DFT results

## TlFeS2 (No. 12)
r2SCANh results
electronic band gap (r2SCANh hybrid meta-GGA): 2.06 eV
difference between the direct and fundamental band gaps (r2SCANh): 0.20 eV